Task: estimate the r2SCAN with a full core hole result for an O atom (of a hydroxyl; neighbours Ga at 1.86 Å (which has 5 O), In at 2.26 Å (6 O); H at 0.982 Å; 0.98 Å from the defect) at interstitial H (charge +1; as a hydroxyl; nearest metals Ga at 2.3 Å, Ga at 2.5 Å, Ga at 2.7 Å, In at 2.9 Å and In at 3.1 Å) in In-Ga-O in the amorphous phase (In:Ga at. ratio 1:5) (broadened by 1 eV, energy scale aligned to the experimental peak of ZnO) (remark: such values missed their lab check; a learned potential made the glass).
Answer: onset of the O K-edge absorption (where the cross-section reaches 0.25 Mb) 533.49 eV, centroid of the O K-edge absorption (over 528 to 548 eV) 539.67 eV, peak energy of the O K-edge absorption (1st of 2 peaks) 537.6 eV and peak energy of the O K-edge absorption (2nd of 2 peaks) 539.3 eV

Task: estimate the r2SCAN with a full core hole result for an O atom (neighbours Ga at 1.83 Å (which has 4 O), Ga at 1.95 Å (5 O), In at 2.16 Å (6 O)) in a-In–Ga–Zn–O with cation ratio In:Ga:Zn = 2:1:1 (defect-free, melt-quenched sample 8, broadened by 1 eV, energy scale aligned to the experimental peak of ZnO) (remark: such values missed their lab check; a learned potential made the glass).
Answer: onset of the O K-edge absorption (where the cross-section reaches 0.25 Mb) 532.00 eV, centroid of the O K-edge absorption (over 528 to 548 eV) 538.84 eV, peak energy of the O K-edge absorption (1st of 4 peaks) 533.8 eV, peak energy of the O K-edge absorption (2nd of 4 peaks) 536.5 eV, peak energy of the O K-edge absorption (3rd of 4 peaks) 539.7 eV and peak energy of the O K-edge absorption (4th of 4 peaks) 546.1 eV

Q: What does r2SCAN with half a core hole give for an O atom (neighbours Ga at 1.88 Å (which has 4 O), In at 2.04 Å (4 O), In at 2.19 Å (4 O); 3.09 Å from the defect) at an O vacancy (charge +2; the missing O was bonded to 1 In, 1 Ga and 1 Zn; nearest metals In at 2.4 Å, Zn at 2.5 Å, Ga at 3.0 Å, Ga at 3.4 Å and Zn at 3.8 Å) in low-density amorphous structure of InGaZnO4 at 4.75 grams per cubic centimetre (broadened by 1 eV, energy scale aligned to the experimental peak of ZnO) (remark: such values missed their lab check; a learned potential made the glass; includes a lasting rearrangement of the glass)?
A: The onset of the O K-edge absorption (where the cross-section reaches 0.25 Mb) is 531.12 eV, the centroid of the O K-edge absorption (over 528 to 548 eV) is 538.38 eV, the peak energy of the O K-edge absorption (1st of 2 peaks) is 536.3 eV and the peak energy of the O K-edge absorption (2nd of 2 peaks) is 540.7 eV.

Q: What does r2SCAN with half a core hole give for an O atom (of a hydroxyl; neighbours In at 2.12 Å (which has 4 O), In at 2.32 Å (5 O), In at 2.60 Å (6 O); H at 0.973 Å; 0.97 Å from the defect) at interstitial H (charge +1; as a hydroxyl; nearest metals In at 2.5 Å, In at 2.7 Å, In at 2.8 Å, Zn at 2.9 Å and Zn at 3.1 Å) in a-In–Ga–Zn–O with cation ratio In:Ga:Zn = 2:1:3 (broadened by 1 eV, energy scale aligned to the experimental peak of ZnO) (remark: such values missed their lab check; a learned potential made the glass)?
A: The onset of the O K-edge absorption (where the cross-section reaches 0.25 Mb) is 532.96 eV, the centroid of the O K-edge absorption (over 528 to 548 eV) is 539.47 eV, the peak energy of the O K-edge absorption (1st of 2 peaks) is 536.4 eV and the peak energy of the O K-edge absorption (2nd of 2 peaks) is 539.6 eV.

Task: estimate the r2SCAN with half a core hole result for an O atom (neighbours Zn at 1.95 Å (which has 4 O), Zn at 2.00 Å (4 O), Zn at 2.01 Å (4 O), Zn at 2.02 Å (4 O)) in Ga-Zn-O in the amorphous phase (Ga:Zn at. ratio 1:5) (defect-free, melt-quenched sample 3, broadened by 1 eV, energy scale aligned to the experimental peak of ZnO) (remark: such values missed their lab check; a learned potential made the glass).
Answer: onset of the O K-edge absorption (where the cross-section reaches 0.25 Mb) 531.89 eV, centroid of the O K-edge absorption (over 528 to 548 eV) 538.97 eV, peak energy of the O K-edge absorption (1st of 4 peaks) 534.8 eV, peak energy of the O K-edge absorption (2nd of 4 peaks) 537.0 eV, peak energy of the O K-edge absorption (3rd of 4 peaks) 542.6 eV and peak energy of the O K-edge absorption (4th of 4 peaks) 544.3 eV

Q: What does r2SCAN with a full core hole give for an O atom (neighbours Zn at 1.97 Å (which has 4 O), Zn at 1.99 Å (5 O), Zn at 2.11 Å (4 O), In at 2.15 Å (6 O)) in In-Zn-O in the amorphous phase (In:Zn at. ratio 1:2) (defect-free, melt-quenched sample 5, broadened by 1 eV, energy scale aligned to the experimental peak of ZnO) (remark: such values missed their lab check; a learned potential made the glass)?
A: The onset of the O K-edge absorption (where the cross-section reaches 0.25 Mb) is 531.89 eV, the centroid of the O K-edge absorption (over 528 to 548 eV) is 538.45 eV, the peak energy of the O K-edge absorption (1st of 2 peaks) is 534.7 eV and the peak energy of the O K-edge absorption (2nd of 2 peaks) is 537.1 eV.

Task: estimate the LAK with a full core hole on r2SCAN geometries result for an O atom (neighbours In at 2.04 Å (which has 5 O), In at 2.12 Å (5 O), In at 2.27 Å (6 O), Zn at 2.35 Å (5 O); 2.58 Å from the defect) at an O vacancy (charge +2; the missing O was bonded to 3 In and 1 Zn; nearest metals Zn at 2.1 Å, In at 2.4 Å, In at 2.5 Å, In at 2.6 Å and In at 3.1 Å) in In-Zn-O in the amorphous phase (In:Zn at. ratio 5:1) (broadened by 1 eV, energy scale aligned to the experimental peak of ZnO) (remark: such values missed their lab check; a learned potential made the glass).
Answer: onset of the O K-edge absorption (where the cross-section reaches 0.25 Mb) 531.01 eV, centroid of the O K-edge absorption (over 528 to 548 eV) 538.05 eV, peak energy of the O K-edge absorption (1st of 3 peaks) 533.5 eV, peak energy of the O K-edge absorption (2nd of 3 peaks) 537.6 eV and peak energy of the O K-edge absorption (3rd of 3 peaks) 541.3 eV

Q: What does r2SCAN with a full core hole give for an O atom (neighbours Ga at 1.85 Å (which has 4 O), In at 2.10 Å (6 O), In at 2.11 Å (6 O)) in a-In–Ga–Zn–O with cation ratio In:Ga:Zn = 1:2:1 (defect-free, melt-quenched sample 6, broadened by 1 eV, energy scale aligned to the experimental peak of ZnO) (remark: such values missed their lab check; a learned potential made the glass)?
A: The onset of the O K-edge absorption (where the cross-section reaches 0.25 Mb) is 531.90 eV, the centroid of the O K-edge absorption (over 528 to 548 eV) is 538.47 eV, the peak energy of the O K-edge absorption (1st of 2 peaks) is 533.8 eV and the peak energy of the O K-edge absorption (2nd of 2 peaks) is 538.4 eV.

Task: estimate the r2SCAN with a full core hole result for an O atom (neighbours Ga at 1.81 Å (which has 4 O), Ga at 1.88 Å (5 O), In at 2.10 Å (6 O); 3.44 Å from the defect) at an O vacancy (charge 0; the missing O was bonded to 3 In and 1 Ga; nearest metals In at 1.9 Å, In at 2.1 Å, In at 2.4 Å, Ga at 2.4 Å and Ga at 3.7 Å) in amorphous In-Ga-Zn oxide (In:Ga:Zn = 3:2:1) (1 eV broadening, energy scale calibrated to ZnO's measured peak) (remark: such values missed their lab check; a learned potential made the glass; it may ionize in a larger cell).
Answer: onset of the O K-edge absorption (where the cross-section reaches 0.25 Mb) 532.36 eV, centroid of the O K-edge absorption (over 528 to 548 eV) 539.15 eV, peak energy of the O K-edge absorption (1st of 4 peaks) 534.0 eV, peak energy of the O K-edge absorption (2nd of 4 peaks) 537.4 eV, peak energy of the O K-edge absorption (3rd of 4 peaks) 540.6 eV and peak energy of the O K-edge absorption (4th of 4 peaks) 546.3 eV

Q: What does r2SCAN with half a core hole give for an O atom (neighbours Ga at 1.91 Å (which has 5 O), Ga at 2.00 Å (5 O), In at 2.10 Å (5 O)) in In-Ga-O in the amorphous phase (In:Ga at. ratio 1:2) (defect-free, melt-quenched sample 3, broadened by 1 eV, energy scale aligned to the experimental peak of ZnO) (remark: such values missed their lab check; a learned potential made the glass)?
A: The onset of the O K-edge absorption (where the cross-section reaches 0.25 Mb) is 531.75 eV, the centroid of the O K-edge absorption (over 528 to 548 eV) is 539.12 eV, the peak energy of the O K-edge absorption (1st of 5 peaks) is 533.3 eV, the peak energy of the O K-edge absorption (2nd of 5 peaks) is 534.8 eV, the peak energy of the O K-edge absorption (3rd of 5 peaks) is 538.1 eV and the peak energy of the O K-edge absorption (4th of 5 peaks) is 540.7 eV.

Task: estimate the r2SCAN with a full core hole result for an O atom (neighbours Ga at 1.86 Å (which has 4 O), Zn at 1.97 Å (4 O), Zn at 2.10 Å (4 O), In at 2.39 Å (6 O)) in a-In–Ga–Zn–O with cation ratio In:Ga:Zn = 1:1:2 (defect-free, melt-quenched sample 7, broadened by 1 eV, energy scale aligned to the experimental peak of ZnO) (remark: such values missed their lab check; a learned potential made the glass).
Answer: onset of the O K-edge absorption (where the cross-section reaches 0.25 Mb) 532.70 eV, centroid of the O K-edge absorption (over 528 to 548 eV) 538.40 eV, peak energy of the O K-edge absorption (1st of 2 peaks) 534.4 eV and peak energy of the O K-edge absorption (2nd of 2 peaks) 546.1 eV

Q: What does r2SCAN with a full core hole give for an O atom (neighbours Ga at 1.81 Å (which has 4 O), Ga at 1.84 Å (4 O), Ga at 2.16 Å (5 O)) in amorphous Ga2O3 (defect-free, melt-quenched sample 7, broadened by 1 eV, energy scale aligned to the experimental peak of ZnO) (remark: such values missed their lab check; a learned potential made the glass)?
A: The onset of the O K-edge absorption (where the cross-section reaches 0.25 Mb) is 532.21 eV, the centroid of the O K-edge absorption (over 528 to 548 eV) is 538.99 eV, the peak energy of the O K-edge absorption (1st of 3 peaks) is 533.8 eV, the peak energy of the O K-edge absorption (2nd of 3 peaks) is 539.9 eV and the peak energy of the O K-edge absorption (3rd of 3 peaks) is 545.7 eV.

Task: estimate the LAK with a full core hole on r2SCAN geometries result for an O atom (of a hydroxyl; neighbours Ga at 1.88 Å (which has 4 O), Ga at 1.93 Å (5 O); H at 0.973 Å; 0.97 Å from the defect) at interstitial H (charge +1; as a hydroxyl; nearest metals Ga at 2.5 Å, Ga at 2.6 Å, Ga at 2.7 Å, Zn at 2.9 Å and Ga at 2.9 Å) in Ga-Zn-O in the amorphous phase (Ga:Zn at. ratio 2:1) (broadened by 1 eV, energy scale aligned to the experimental peak of ZnO) (remark: such values missed their lab check; a learned potential made the glass; includes a lasting rearrangement of the glass).
Answer: onset of the O K-edge absorption (where the cross-section reaches 0.25 Mb) 534.72 eV, centroid of the O K-edge absorption (over 528 to 548 eV) 539.83 eV, peak energy of the O K-edge absorption (1st of 3 peaks) 536.2 eV, peak energy of the O K-edge absorption (2nd of 3 peaks) 537.6 eV and peak energy of the O K-edge absorption (3rd of 3 peaks) 545.8 eV

Task: estimate the LAK with a full core hole on r2SCAN geometries result for an O atom (of a hydroxyl; neighbours Zn at 1.98 Å (which has 5 O), Ga at 2.11 Å (5 O), Ga at 2.18 Å (5 O); H at 0.969 Å; 0.97 Å from the defect) at interstitial H (charge +1; as a hydroxyl; nearest metals Ga at 2.4 Å, Zn at 2.4 Å, Ga at 2.6 Å, Ga at 3.1 Å and Ga at 3.2 Å) in Ga-Zn-O in the amorphous phase (Ga:Zn at. ratio 5:1) (broadened by 1 eV, energy scale aligned to the experimental peak of ZnO) (remark: such values missed their lab check; a learned potential made the glass).
Answer: onset of the O K-edge absorption (where the cross-section reaches 0.25 Mb) 533.65 eV, centroid of the O K-edge absorption (over 528 to 548 eV) 539.53 eV, peak energy of the O K-edge absorption (1st of 2 peaks) 535.4 eV and peak energy of the O K-edge absorption (2nd of 2 peaks) 542.6 eV

Q: What does r2SCAN with half a core hole give for an O atom (neighbours Ga at 1.78 Å (which has 3 O), Zn at 1.94 Å (4 O), Zn at 2.05 Å (4 O); 2.56 Å from the defect) at an O vacancy (charge +2; the missing O was bonded to 1 Ga and 2 Zn; nearest metals Zn at 2.1 Å, Zn at 2.1 Å, Ga at 2.5 Å, Zn at 2.9 Å and Zn at 3.3 Å) in Ga-Zn-O in the amorphous phase (Ga:Zn at. ratio 1:2) (broadened by 1 eV, energy scale aligned to the experimental peak of ZnO) (remark: such values missed their lab check; a learned potential made the glass; includes a lasting rearrangement of the glass)?
A: The onset of the O K-edge absorption (where the cross-section reaches 0.25 Mb) is 531.68 eV, the centroid of the O K-edge absorption (over 528 to 548 eV) is 538.69 eV, the peak energy of the O K-edge absorption (1st of 4 peaks) is 533.2 eV, the peak energy of the O K-edge absorption (2nd of 4 peaks) is 535.3 eV, the peak energy of the O K-edge absorption (3rd of 4 peaks) is 540.0 eV and the peak energy of the O K-edge absorption (4th of 4 peaks) is 544.2 eV.

Task: estimate the LAK with a full core hole on r2SCAN geometries result for an O atom (neighbours In at 2.10 Å (which has 5 O), In at 2.15 Å (3 O), In at 2.20 Å (6 O); 3.15 Å from the defect) at an O vacancy (charge 0; the missing O was bonded to 3 In; nearest metals In at 1.6 Å, In at 2.0 Å, In at 2.4 Å, Zn at 3.1 Å and In at 3.5 Å) in In-Zn-O in the amorphous phase (In:Zn at. ratio 2:1) (broadened by 1 eV, energy scale aligned to the experimental peak of ZnO) (remark: such values missed their lab check; a learned potential made the glass).
Answer: onset of the O K-edge absorption (where the cross-section reaches 0.25 Mb) 530.87 eV, centroid of the O K-edge absorption (over 528 to 548 eV) 537.95 eV, peak energy of the O K-edge absorption (1st of 4 peaks) 532.5 eV, peak energy of the O K-edge absorption (2nd of 4 peaks) 535.0 eV, peak energy of the O K-edge absorption (3rd of 4 peaks) 537.2 eV and peak energy of the O K-edge absorption (4th of 4 peaks) 542.4 eV